First-principles data

At the DFT-PBEsol level, intermetallic RuPt2Al4 (space group C2/m, #12) shows a theoretical bandgap energy of 0.0 eV. At the DFT (r2SCAN) level, CsK2RhO2 (cesium potassium rhodium oxide) (space group I4/mmm, #139) (+3% (001) biaxial strain) shows a largest local magnetic moment (spin contribution) of 1.399 Bohr magnetons, an E_strain of 5.981 meV/atom and a mean biaxial stress (tension positive) of 1.426 GPa. At the HSE06+D3(BJ) level, C2P2O6S2 (space group C2/c) (at 6 GPa) shows a V/N of 12 Å^3/atom. At the HSE06+D3 level, H3Se2 (space group P1, #1) (at p = 1 GPa) (remark: doubtful) shows a directionally averaged hole effective mass (harmonic mean) of 1.184 m0. According to OFR2, Fe2Ir5Ni2Si (iron iridium nickel silicide) (space group P4/mmm, #123) has a N(E) within ~0.2 eV of E_F of 1.144 states/eV per atom. At the PET-OMat-S (machine-learned potential) level, hexagonal diamond Si (space group P6_3/mmc, #194) (-2.4% (11-20) biaxial strain) shows an E_strain of 15.07 meV/atom and a mean biaxial stress (tension positive) of -4.915 GPa. At the DFT-PBEsol level, BaGa2B2O7 (space group R32, #155) (remark: without LO-TO splitting) shows a maximum zone-center phonon frequency (no LO-TO splitting) of 1240 1/cm. At the DFT-PBEsol level, AgSbS2 (space group Pnma, #62) (+0.5% (010) biaxial strain) (remark: doubtful) shows a m_e* of 0.33 m0. At the DFT (r2SCAN) level, Pd4AgAu2 (space group C2) (Imm2 order) shows a V/N of 16 Å^3/atom. At the hybrid DFT (HSE06) level, CoPtAs (cobalt platinum arsenide) (space group P4/nmm, #129) (remark: doubtful: the cells may be in different spin or electronic states, so their differences needn't come from the stated change) shows a N(E) within ~0.2 eV of E_F of 0.218 states/eV per atom. According to HSE06+D3(BJ), C5H6O2 (space group P2_1/c, #14) (at p = 1.5 GPa) has a theoretical bandgap energy of 4.0 eV. At the DFT-PBEsol level, NiAg2Mn2O6 (nickel silver manganese oxide) (space group R3, #146) (at p = 2 GPa) shows a theoretical bandgap energy of 0.7 eV.